At the r2SCAN+rVV10 level, (benzene)(1,3-cyclohexadiene)ruthenium adsorbed on Pt (111), bare (1.07 nm² supercell) (remark: a lower, reacted state exists; its electronic state is in doubt) shows a shortest carbon–platinum distance, from the molecule to the surface of 2.05 Å, a maximum Ru-C bond elongation upon adsorption of 12 % and a total Bader charge of the adsorbed molecule of 0.55 e.